Computed values

| compound | symmetry | system | expt. | method | remark | surface energy [J/m2] |
|---|---|---|---|---|---|---|
| anatase-type stannic oxide(110) | - | film thickness 7.1 Å | - | rigid-ion Morse (force field) | - | 2.36 |
| hcp osmium(10-10) | - | film thickness 9.4 Å | - | PBEsol | - | 3.86 |
| TiTaRu2 intermetallic | P4/mmm | (110)-oriented surface, film thickness 8.7 Å | - | r²SCAN+rVV10 | doubtful: it includes the strain energy of another functional's geometry | 2.69 |
| ordered Hf0.2Zr0.8Se2(0001) | R-3m | film thickness 15.0 Å | - | r²SCAN+SOC | doubtful: it includes the strain energy of another functional's geometry | 0.56 |
| TaWSi4 (tantalum tungsten silicide) | Cmmm | (010)-oriented surface, film thickness 15.9 Å | - | r2SCAN | - | 2.30 |
| ordered AlP0.6As0.4(100) | Imm2 | film thickness 3.9 Å | - | PET-MAD-S 1.6 (machine-learned potential) | - | 0.73 |
| wurtzite cadmium selenide(11-20) | - | film thickness 4.3 Å | - | MACE-MPA-0 (machine-learned potential) | - | 0.20 |
| wurtzite indium(III) phosphide(11-20) | - | film thickness 6.3 Å | InP (F-43m): surface energy = 0.86 J/m² ((110) face, fracture surface energy) | MACE-MPA-0 (machine-learned potential) | - | 0.52 |
| ε-iron monosilicide(001) | P213 | film thickness 6.6 Å | - | PET-OMat-S (machine-learned potential) | - | 2.20 |
| TiTaGe2 (titanium tantalum germanide) | Amm2 | (010)-oriented surface, film thickness 7.5 Å | - | r2SCAN | doubtful: it includes the strain energy of another functional's geometry | 1.68 |
| HfTi2 intermetallic | C2/m | (010)-oriented surface, film thickness 9.2 Å | - | PBE | - | 1.82 |
| HfSiC2(11-20) | P3m1 | film thickness 5.0 Å | - | PBE | doubtful: it includes the strain energy of another functional's geometry | 1.89 |
| AgCuO (silver copper oxide) | P4322 | (100)-oriented surface, film thickness 4.4 Å | - | PET-MAD-S 1.6 (machine-learned potential) | - | 0.84 |
| AlNb2 intermetallic | P63/mmc | (11-20)-oriented surface, film thickness 9.3 Å | - | PBEsol | - | 2.20 |
| Ni2AsSb | P-6m2 | (11-20) surface, 3.8 Å film | - | r2SCAN | - | 0.66 |
| YScInN3 | P3m1 | (11-20) surface, 8.4 Å film | - | PET-OMAD-S+D3(BJ) (machine-learned potential) | - | 2.75 |